crystal & space group & system & functional & remark & result & measured \\
\hline
Sc$_2$NiAl$_4$Si$_2$ (101) & I4/mmm, tetragonal & 7.8 Å film & r²SCAN & - & average DOS within approximately ±0.2 eV of the Fermi level 0.485 states/eV per atom & - \\
La$_3$CuSiSe$_7$ & P6$_3$, hexagonal & - & rSCAN & doubtful: it includes the strain energy of another functional's geometry & formation energy from the elements -1.69 eV atom⁻¹ & - \\
perovskite SrHfS$_3$ (100) & Pnma, orthorhombic & 14.1 Å film & HSE & - & surface energy σ 0.59 J m-2 & - \\
MnCr$_2$TeO$_8$ (100) & Cmmm, orthorhombic & 9.5 Å film & HSE & not the ground state & ionization potential (IP) 6.14 eV & - \\
Ca$_2$NI & P6$_3$/mmc, hexagonal & - & DSH & - & calculated width of the largest electronic gap close to E$_F$ 3.979 eV; calculated energy gap between occupied and unoccupied states 3.979 eV & - \\
IrGe$_4$ & P3$_1$21, trigonal & ruthenium on the iridium site (Ru$_{Ir}$), 1 in 6 & r²SCAN & - & substitutional energy 0.43 eV & - \\
ordered Ge$_{0.5}$Si$_{0.5}$C & R3m, rhombohedral & neutral silicon vacancy (V$_{Si}$), 28-atom cell & HSEsol & - & calculated width of the largest electronic gap close to E$_F$ 0.709 eV; calculated energy gap between occupied and unoccupied states 0.357 eV & - \\
ordered Hg$_{0.875}$Zn$_{0.125}$Te & Amm2, orthorhombic & - & HSE & - & calculated energy gap between occupied and unoccupied states 0.117 eV & - \\
CsKSr$_2$Bi$_2$ & P4mm, tetragonal & - & HSE & - & effective mass of electrons 0.18 m_0 & - \\
rocksalt PuP & - & - & HSE12s & - & calculated band gap E$_g$ 0.00 eV & band gap = 0 eV (a metal, no gap) \\
AcZnPO & R$\bar{3}$m, rhombohedral & - & HISS+SOC & - & calculated width of the largest electronic gap close to E$_F$ 2.097 eV; calculated energy gap between occupied and unoccupied states 2.097 eV & - \\
SnGe$_4$Si (100) & I$\bar{4}$m2, tetragonal & 8.2 Å film, hydrogen-capped & r²SCAN & - & electron affinity χ 3.45 eV & - \\
CdSn3Se4 & R-3m & - & HSE & - & calculated band gap E$_g$ 0.00 eV & - \\
TiNb$_2$C$_2$ & C2/c, monoclinic & phosphorus on the carbon site (P$_{C}$), 1 in 12 & GGA-PBEsol & - & average DOS within approximately ±0.4 eV of the Fermi level 0.528 states/eV per atom & - \\
Co$_3$Se$_4$ & I4$_1$/amd, tetragonal & phosphorus on the selenium site (P$_{Se}$), 1 in 16 & r²SCAN & - & average DOS within approximately ±0.4 eV of the Fermi level 0.711 states/eV per atom & - \\
B7N4P3 & Imm2 & - & r2SCAN+D3(BJ) & doubtful & average high-frequency dielectric constant 7.273; isotropically averaged refractive index n(λ → ∞) 2.697 & - \\
YPdBC (100) & P4/nmm, tetragonal & 11.1 Å film & r2SCAN+D3(BJ) & - & surface energy σ 2.19 J m-2 & - \\
orthorhombic GeSe & - & iron on the germanium site (Fe$_{Ge}$), 1 in 16 & r²SCAN & - & total spin magnetic moment of the cell 4 μ_B; maximum local spin moment 3.373 μ_B & - \\
FeIr$_2$Pt & I$\bar{4}$m2, tetragonal & - & GGA-PBEsol & - & lowest optical phonon frequency at Γ (imaginary shown as negative) 131.7 1/cm & - \\
HgZn4S3Te2 & Cm & (010) surface, 8.1 Å film & HSE & - & calculated minimum direct energy gap 2.623 eV & - \\
ordered Sn$_{0.6}$Si$_{0.3}$Ge$_{0.1}$ & Imm2, orthorhombic & - & GGA-PBEsol & - & empirically estimated Vickers hardness 4.277 GPa; longitudinal wave velocity of the polycrystalline aggregate 4.256 km s⁻¹; transverse sound velocity v$_t$ of the polycrystalline aggregate 2.370 km s⁻¹; θ$_D$^el 256.9 K & - \\
Sc$_4$AsTe$_4$ & C2/m, monoclinic & neutral tellurium vacancy (V$_{Te}$) (5-fold site), 27-atom cell & GGA-PBEsol & - & average DOS within approximately ±0.4 eV of the Fermi level 0.450 states/eV per atom & - \\
Pt12Ni3Cu & P4/mmm & - & MACE-MPA-0 (machine-learned potential) & - & compression modulus 234 GPa & - \\
Heusler ScAu$_2$Al & - & - & GGA-PBEsol & - & average DOS within approximately ±0.2 eV of the Fermi level 0.446 states/eV per atom; ⟨v$_F$⟩ 7.032 10⁵ m/s & - \\
In$_2$ZrSe$_3$ & P2$_1$/m, monoclinic & nanosheet, 1 layer & HSE & - & ionization potential (IP) 4.41 eV & - \\
La$_3$Pd$_4$ & P2$_1$/m, monoclinic & neutral palladium vacancy (V$_{Pd}$) (next to 6 La and 3 Pd), 28-atom cell, La-rich & SevenNet-l3i5 (machine-learned potential) & - & defect formation enthalpy ΔH$_f$ -0.04 eV & - \\
Pd$_2$Au$_5$Zn & Pbam, orthorhombic & lithium on the gold site (Li$_{Au}$) (site 2 of 3), 5% Li & HISS & - & average DOS within approximately ±0.4 eV of the Fermi level 0.202 states/eV per atom & - \\
Hf$_3$Rh$_2$In$_3$ & P31m, trigonal & - & HISS & - & average DOS within approximately ±0.4 eV of the Fermi level 0.318 states/eV per atom & - \\
Ba$_4$B$_2$N$_4$O & Cmce, orthorhombic & rubidium on the barium site (Rb$_{Ba}$) (10-fold site), 1 in 16 & GGA-PBEsol & - & calculated width of the largest electronic gap close to E$_F$ 2.965 eV; calculated energy gap between occupied and unoccupied states 0.000 eV & - \\
SrPt$_3$Ga$_2$ & P6/mmm, hexagonal & - & AM05 & - & calculated band gap E$_g$ 0.00 eV & - \\
ScFe$_8$Al$_3$ & P3m1, trigonal & indium on the aluminum site (In$_{Al}$) (next to 4 Al and 12 Fe), 1 in 9 & r²SCAN & - & average DOS within approximately ±0.4 eV of the Fermi level 0.661 states/eV per atom; degree of spin polarisation around E$_F$ -31.99 %; total spin magnetic moment of the cell 55.13 μ_B; maximum local spin moment 2.588 μ_B & - \\
VNi2Si3 & P-4m2 & - & GGA-PBEsol & - & volume per atom 13.2 A^3/atom & - \\